AM05 predicts that tetragonal Al₄CuRu in I4/mmm, No. 139 has an electronic DOS in a window of about ±0.4 eV centered on the Fermi energy of 0.470 states/eV per atom.